Computed values

HSE06 gives an O vacancy in a stack of amorphous HfO2 between TiN(001) electrodes (7.0 Å from the electrode's outer plane at interface 1, in the amorphous HfO2, at a site bonded to 3 Hf, 8.6×10¹³ per cm²) (remark: one site in one model; includes a wider rearrangement of the stack; not checked against measurements) a formation energy at the metal gate Fermi level, chemical potential from O2 molecules of 6.50 eV, a scavenging energy for moving this site's O to an interstitial site inside the electrode (negative = favourable) of 8.17 eV, a scavenging energy for moving this site's O into an existing N vacancy in the electrode (negative = favourable) of 2.48 eV and an interface segregation energy of O from this site, nearer interface (negative if favourable) of 2.51 eV.